First-principles data

TaV$_2$Ni in Ama2
functional: HSE06 hybrid DFT
remark: doubtful: it includes the strain energy of another functional's geometry
E$_{mix}$ (ref. Ta$_3$Ni and V$_3$Ni, both Pm$\bar{3}$n): 33.34 meV per atom

(10$\bar{1}$0) Ti$_6$N$_2$O surface in P$\bar{3}$1m, 8.9 Å thin film
functional: DFT (PBEsol)
WF: 3.19 eV

BeHg$_3$TeS$_3$ in R3m
functional: DFT (PBEsol)
B$_0$: 57 GPa

(0001) tricopper germanide surface in P6$_3$/mmc, 12.5 Å thin film
functional: vdW-DF2
WF: 4.92 eV
experiment: Cu3Ge (Pmmn): work function 4.47 eV (epitaxial film on sapphire, average value, Kelvin probe force microscopy)

Hf3Pd3Zn2 in P63/mcm, In substituting for Zn, 1 in 8
functional: r2SCAN meta-GGA
remark: doubtful: the average over energy may be far from the value at the Fermi level itself, and can even change the other way
electronic DOS in a window of about ±0.4 eV centered on the Fermi energy: 0.574 states/eV per atom

Tl$_2$TeCl$_2$Br$_4$ in C2/m
functional: r2SCAN+rVV10
effective mass of electrons: 0.48 m₀

FrTlCl3 in Fm-3m
functional: HSE06 hybrid DFT
effective mass of electrons: 0.35 m₀

silver tetracyanoborate in P$\bar{4}$3m, substitutional Te impurity at the Ag site (TeAg), 1 out of 4
functional: vdW-DF-cx
total magnetization of the cell: 1 μB
maximum local spin moment: 0.784 μB

BaLaCo$_2$O$_5$ in P4/mmm
functional: PBEsol+DMFT
highest long-lived on-site d-electron moment in the paramagnetic (PM) phase: 3.010 μB
largest instantaneous d-shell moment m$_{inst}$: 3.085 μB

Mn$_3$Pt$_{12}$Ga in P4/mmm, substitutional Ir impurity at the Pt site (IrPt) (site 3 of 5), 8.33% Ir-doped
functional: rMS-RPBEl
electronic DOS in a window of about ±0.4 eV centered on the Fermi energy: 0.676 states/eV per atom
spin polarization near the Fermi level: 25.46 %
total magnetization of the cell: 12.41 μB
maximum local spin moment: 3.908 μB

Ag2InGaTe4 in I-42m, (100) surface, 9.4 Å film
functional: HSE06 hybrid DFT
CBM depth below vacuum: 3.94 eV

La4PbGeI4 in C2/m
functional: MACE-MPA-0+D3(BJ) (machine-learned potential)
volume per atom: 37.5 Å3/atom

CmAs in Fm-3m, (001) surface, 11.6 Å film
functional: r2SCAN meta-GGA
net spin moment: 3.50 μB per atom

(010) Ta$_3$Mo surface in P2$_1$/m, 9.2 Å thin film
functional: r2SCAN+D3(BJ)+SOC
electronic DOS in a window of about ±0.2 eV centered on the Fermi energy: 0.915 states/eV per atom

Sr$_2$RuRhSi$_2$ in P$\bar{4}$m2, substitutional Ge impurity at the Si site (GeSi), 25% Ge-doped
functional: r2SCAN meta-GGA
remark: doubtful: it relaxed to a cell whose proportions differ from the given one's by over 8%
electronic DOS in a window of about ±0.4 eV centered on the Fermi energy: 0.519 states/eV per atom

Hf3Ir2RhAl3 in P-62m, (10-10) surface, 6.2 Å film
functional: r2SCAN+rVV10
electronic DOS in a window of about ±0.2 eV centered on the Fermi energy: 0.823 states/eV per atom